Al7BN8 (No. 8), interstitial O, atomically ordered alloy / DD-RSH-CAM (remark: the guest may have taken a host atom's site) / shortest O–Al separation, defect charge +4 1.77 Å / shortest O–Al separation, defect charge +2 1.76 Å / shortest O–Al separation, defect charge +1 1.78 Å / shortest O–Al separation, defect charge 0 1.79 Å
zinc-blende aluminum arsenide (No. 216), interstitial O / DFT-HSE06 / shortest O–Al separation, defect charge 0 1.70 Å / shortest O–Al separation, defect charge -2 1.97 Å
InAl7N8 (Cm), O on N's site, an ordered alloy, on the 4b site with 3 Al + 1 In neighbours at a mean 1.92 Å / DFT-r2SCAN (remark: this charge state isn't settled) / shortest O–Al separation, defect charge 0 1.83 Å / O off-site displacement, q = 0 0.31 Å